Calculated properties

1. monoclinic gallium sesquioxide, lithium–iron defect pair (Liᵢ–Fe_Ga), ground-state structure at each charge state q: DD-r2SCAN (remark: the pair may not be bound; the supercell may bias an open shell's anisotropy; not checked against measurements) gradient of formation energy against tensile biaxial strain, (001) plane, charge +2, p-type limit (EF at VBM) -126 meV/%, dE_f/dε (uniaxial stress ∥ [100], tensile ε > 0, q = +2, EF = E_VBM) -67 meV/%
2. 2H-MoSe2 in P63/mmc, Ba on Mo's site, with the pure elements as reservoirs: rev-vdW-DF2 with HSE06 band edges (remark: not checked against measurements) formation energy with the Fermi level at midgap 4.45 eV, most stable charge state with the Fermi level at midgap -1 e
3. ScAl in Pm3̄m, unsupported nanowire of diameter 0.76 nm with its axis along [100], made, wire stoichiometry Al₄Sc₄, 8 atoms in the 1D unit cell, temperature 300 K, axial current flow: PBEsol on rescaled r2SCAN geometries (remark: not checked against measurements) ballistic conductance for a Fermi level shift of -0.2 eV 1.81 G₀, ballistic conductance for a Fermi level shift of -0.1 eV 3.25 G₀, ballistic conductance for a Fermi level shift of +0.1 eV 3.50 G₀, ballistic conductance for a Fermi level shift of +0.2 eV 3.65 G₀
4. HfSi2 in Cmcm, C49 structure, axes c < a < b, in shear on (100) along [001], other stresses relaxed: r²SCAN initial shear modulus 129 GPa
5. the reaction ScBr2* → ScBr* + Br* on Sc/Si-terminated ScSi(010) (axes c < a < b): r2SCAN+rVV10//rev-vdW-DF2 (remark: the same calculation in rev-vdW-DF2 missed its lab check) activation barrier relative to the adsorbed reactant 1.23 eV
6. tetragonal strontium titanium trioxide, substitutional nickel on the titanium site (Ni_Ti), overall spin moment 1 μB when the defect charge is -1, 2 μB when it is -2: HSE06 (remark: one charge is never the lowest (negative U); a lower electronic state was found; depends on the cell's size; may include a distortion of the host itself; such values missed their lab check) free-to-bound emission linewidth at 0 K (electron capture in charge state -1) 0.61 eV
7. thermal ALD of Mo5Si3 on Si-terminated Mo5Si3(110) from MoO2Cl2, then SiH3N(CH3)2, doses: 10 Pa for 2 s then 100 Pa for 10 s, with 5 s purges: a mean-field microkinetic model on r2SCAN+rVV10//rev-vdW-DF2 (worse than guessing on published processes) (remark: this model missed its lab check; some by-products' volatility is assumed; saturation is unsure, as dense layers rebuild the surface; no growth of Mo5Si3, with solid C favoured; that may be false, as this functional puts deposition too far uphill) net Mo growth per cycle at 200 °C 0.00 atoms/nm², net Si growth per cycle at 200 °C 0.00 atoms/nm²
8. amorphous In-Zn oxide (In:Zn = 5:1), O atom (neighbours In at 2.11 Å (which has 6 O), Zn at 2.14 Å (5 O), In at 2.15 Å (5 O), In at 2.20 Å (6 O)), defect-free, quenched sample 4, 1 eV broadening, energy scale calibrated to ZnO's measured peak: LAK with a full core hole on r2SCAN geometries (remark: not checked against measurements; a learned potential made the glass) O K-edge σ_abs at peak 1 of 3 1.03 Mb, σ_abs at O K-edge peak 2 of 3 0.75 Mb, σ_abs at the 3rd of 3 O K-edge peaks 0.70 Mb